First-principles data

When a t-HfO2 (110) slab in vacuum (P42/nmc, 6 cation layers) (reference cell for hkl: 3.6 × 3.6 × 5.2 Å, adsorbate loading per face: 2 HF per 26 Å²) is calculated with r2SCAN+rVV10 (remark: not checked against measurements; it may have no barrier to the lower form; sensitive to the arrangement of H; only metastable; the k-mesh can miss a band edge), the mean IE of the two faces is 7.48 eV, the E_ea averaged over the two sides is 2.17 eV and the calculated band gap (counting any surface states) is 5.30 eV. We ran r2SCAN+rVV10 on an unsupported (001) nanosheet comprising 12 cationic layers of orthorhombic Pca21-Hf0.5Zr0.5O2 ([001] polar axis, Hf and Zr on alternating atomic planes, coverage per 26 Å² of 1 OH⁻ (positive face) and 1 H⁺ (negative face)) (remark: not checked against measurements; sensitive to the arrangement of H; the k-mesh can miss a band edge) and found that its IE (positive polar face) is 6.95 eV, its IP on the negative side of the polarization is 6.33 eV, its depth of the conduction band minimum below the vacuum level of the positive polar face is 2.92 eV, its electron affinity E_vac − E_C on the side with negative bound polarization charge is 2.30 eV and its calculated band gap (counting any surface states) is 4.02 eV. We ran r2SCAN+rVV10 on a free-standing (111) film of 5 cation layers cut from monoclinic (P21/c) ZrO2 (at +3% biaxial strain, bare) (remark: not checked against measurements; the k-mesh can miss a band edge) and found that its mean IE of the two faces is 7.02 eV, its E_ea averaged over the two sides is 2.83 eV and its calculated band gap (counting any surface states) is 4.19 eV.